Simulation summary

compound & space group & case & functional & remark & result \\
\hline
cubic zinc(II) sulfide & - & ($\mathrm{V_{Zn}}$–$\mathrm{V_{Zn}}$) defect complex, in its lowest form at each charge & HSE06 & the pair may not be bound; not checked against measurements & transition level above the valence band top at a hydrostatic volume change of -1.5% (-2/-3) 2.110 eV; transition level above the valence band top at a hydrostatic volume change of +1.5% (-2/-3) 2.160 eV; transition level above the valence band top at -2% biaxial strain in the (001) plane in the most favourable orientation (-2/-3) 2.157 eV; transition level above the valence band top at +2% biaxial strain in the (001) plane in the most favourable orientation (-2/-3) 2.117 eV; transition level above the valence band top at -1% strain under uniaxial stress along [110] in the most favourable orientation (-2/-3) 2.129 eV; transition level above the valence band top at +1% strain under uniaxial stress along [110] in the most favourable orientation (-2/-3) 2.129 eV \\
B1 magnesia & - & $\mathrm{Br_{O}}$, charge +1 & PBEsol & - & on-site force constant of Br (in any direction) 17.1 eV/Å² \\
gas-phase ion-pair formation e⁻ + Zn(nBu) → Zn⁺ + nBu⁻ + e⁻ & - & - & B2GP-PLYP-D3(BJ)//ωB97X-D3(BJ) & not checked against measurements & thermochemical threshold energy at 0 K 9.85 eV \\
gaseous Ir(O2CH)2⁺ & - & triplet, cation of: bis(formato)iridium & ωB97X-D3(BJ) & - & Ir-O distance (center to ligand) 2.015 Å; smallest O-Ir-O angle 64 degrees; largest O-Ir-O angle 180 degrees \\
reaction Si3H8* + Cl* → SiH3SiH2SiH2* + HCl* on Si-terminated ZrSi2(021) (axes c < a < b) & - & - & harmonic transition-state theory on rev-vdW-DF2 & this method missed its lab check on barriers; probably too high; only an estimate, as no saddle converged; further bonds break past the saddle & log10 of the backward rate constant in s⁻¹ (300 °C, per site at unit coverages) 12.2 \\
Na–Ar pair (neutral atoms, isolated) & - & lowest electronic state found, relative to the separate atoms & scalar-relativistic r2SCAN & not checked against measurements & interaction energy (0.4 Å apart) 963.0 eV; interaction energy (0.45 Å apart) 731.2 eV; interaction energy (0.5 Å apart) 544.5 eV; interaction energy (0.6 Å apart) 306.9 eV; interaction energy (0.7 Å apart) 184.1 eV; interaction energy (0.8 Å apart) 117.9 eV \\
gas-phase dissociative electron attachment e⁻ + SnMe2(vinyl) → SnMe2⁻ + C2H3 & - & - & PBE0-D3(BJ)//ωB97X-D3(BJ) & not checked against measurements & thermochemical threshold energy at 0 K 1.25 eV \\
B$_{2}$H$_{6}$ adsorbate on TiN(111) with a mixed O/O-H termination (2:1) that completely fills the next-layer N sites & - & coverage 1.08 per nm², intact & r2SCAN+rVV10 & not checked against measurements; an idealized termination & adsorption energy (negative if bound) -0.39 eV \\
the gas-phase abstraction ZnCl2 + SiH3 → ZnCl + SiH3Cl & - & - & transition-state theory with Eckart tunneling on PBE0-D3(BJ)//ωB97X-D3(BJ) & - & log10 of the rate constant in cm³ molecule⁻¹ s⁻¹ (100 °C, high-pressure limit) -12.4; log10 of the rate constant in cm³ molecule⁻¹ s⁻¹ (200 °C, high-pressure limit) -12.4; log10 of the rate constant in cm³ molecule⁻¹ s⁻¹ (300 °C, high-pressure limit) -12.3; log10 of the rate constant in cm³ molecule⁻¹ s⁻¹ (400 °C, high-pressure limit) -12.3 \\
zinc-blende SiGe & F-43m & Mn on Si's site, an ordered alloy, net spin 3 μB at charge 0 and 4 μB at charge -1 & DD-r2SCAN & may be a broken-symmetry spin state; such values missed their lab check & relaxation energy (charge 0, from the geometry of charge -1) 0.07 eV; Huang Rhys factor (charge 0, from the geometry of charge -1) 4.8; effective phonon energy (charge 0, along the 0/-1 configuration coordinate) 14 meV; relaxation energy (charge -1, from the geometry of charge 0) 0.08 eV; Huang Rhys factor (charge -1, from the geometry of charge 0) 5.4; effective phonon energy (charge -1, along the 0/-1 configuration coordinate) 14 meV \\
amorphous InGaZnO4 (cooled at 3 K/ps) & - & Ga atom (neighbours O at 1.87, 1.93, 1.98, 1.99 and 2.07 Å; nearest metal Ga at 2.90 Å), defect-free, quenched sample 4 & r²SCAN & not checked against measurements; a learned potential made the glass & initial-state Ga 1s binding-energy shift (relative to its element's mean in the defect-free film) 0.41 eV \\
gaseous Sb4 & - & name: tetraantimony & ωB97X-D3(BJ) & - & Hirshfeld charge on each Sb atom 0.00 e \\